DFT results

- the reaction N2H4* → NH2NH* + H* on Ru(10-15) precovered with 1.2 dmbd per nm², 1.69 nm² cell, dmbd: 2,3-dimethylbutadiene: RPBE//rev-vdW-DF2 (remark: the clean surface's cell may differ in width) change in apparent activation energy relative to the clean surface, both measured from the gas phase 0.15 eV
- corundum (aluminum oxide), La on the Al site neighboring Si on the Al site, charge 0, spin 1/2, about C1 symmetry, nucleus: La with 9 O at 2.09 to 2.97 Å, part of the defect, 2.94 Å from the atom with the most spin: r²SCAN on HSE06 geometries (remark: this charge is never the stable one; the isotropic part lacks core polarization) isotropic HFCC for lanthanum-139 55.8 MHz, anisotropic HF constant b of ¹³⁹La (defined by A∥ = a + 2b) 4.80 MHz
- beta-silicon nitride, B on the Si site neighboring Ti on the Si site, in its lowest form at each charge: HSE (remark: the supercell may bias an open shell's anisotropy; not checked against measurements) formation energy change ΔE$_{form}$ of the defect in charge state 0 for a -1.5% hydrostatic change in cell volume -13 meV, formation energy change ΔE$_{form}$ of the defect in charge state 0 for a +1.5% hydrostatic change in cell volume 5 meV, formation enthalpy change of the defect in charge state 0 with -2% equibiaxial strain in the (001) plane -7 meV, formation enthalpy change of the defect in charge state 0 with +2% equibiaxial strain in the (001) plane -125 meV, ΔE$_{form}$ (-1% strain, uniaxial stress ∥ [100], q = 0, most stable orientation) -28 meV, ΔE$_{form}$ (+1% strain, uniaxial stress ∥ [100], q = 0, most stable orientation) -66 meV
- reaction HfCp2Cl2* → HfCp2Cl* + Cl* on Si-terminated HfSi(210) (axes b < c < a): RPBE//rev-vdW-DF2 (remark: the top lies below the separated reactants or products) E$_{a}$ from the adsorbed reactant 0.11 eV, E$_{TS}$ relative to the gas-phase reactant -0.10 eV
- rhombohedral perovskite LAO, vanadium interstitial defect, in the lowest form on its migration path: HSE (remark: rough, as the host's stress is far from linear; a rival form or path lies close; not checked against measurements) relaxation volume (charge state +2, electron reservoir at the VBM) 19.5 Å^3, relaxation volume for q = +2, E$_{F}$ at the CBM 16.6 Å^3
- α-cristobalite SiO$_{2}$(101) with a single-silanol density of 4.9 nm⁻², band of the O-H stretch of weakly hydrogen-bonded OH bonded to Si (one mode per cell) at the reacting site after the step Hf-O-H* + SiMe3(NMe2) → Hf-O-SiMe3* + HNMe2 (earlier: HfCl4 binds at O-H and loses Cl as HCl, then H2O replaces the grafted group's Cl with OH, releasing HCl (three times)), 1.6 nm² cell: r²SCAN+rVV10 (remark: not checked against measurements; the product may have lower forms) surface-normal component of the infrared intensity per cell 74 km/mol
- the gas-phase oxidative addition Rh(C2H4)2(acac) + SiH2Cl2 → RhH(SiHCl2)(C2H4)2(acac), acac: acetylacetonate: ωB97M-V//ωB97X-D3(BJ) Eckart tunneling correction factor for the highest transition state at 100 °C 1, Eckart tunneling correction factor for the highest transition state at 200 °C 1, Eckart tunneling correction factor for the highest transition state at 300 °C 1, Eckart tunneling correction factor for the highest transition state at 400 °C 1
- Ni(tmeda)Cl2 adsorbed on Al-terminated Ni2Al3(10-11), tmeda: tetramethylethylenediamine: r²SCAN+rVV10//rev-vdW-DF2 (remark: the same calculation in rev-vdW-DF2 missed its lab check on binding energies; may be bound too weakly, as this method favours another spin) adsorption free energy in the harmonic approximation at 200 °C and 10 Pa -3.12 eV, adsorption free energy in the harmonic approximation at 300 °C and 10 Pa -2.85 eV, adsorption free energy in the harmonic approximation at 400 °C and 10 Pa -2.57 eV